{"compound": "monoclinic HfO2", "space_group": "P21/c", "system": "Ca on Hf's site next to a vacancy of O, on the O site with 3 Hf neighbours at a mean 2.08 Å, net spin 0 μB at charge +2 and 1 μB at charge +1, in a metastable form at charge +2", "method": "HSE", "remark": "may be a broken-symmetry spin state; one charge is never the lowest (negative U); the host also self-traps holes; such energies were too low in their lab check", "vertical photoionization energy (hole release from charge +2) [eV]": 1.53}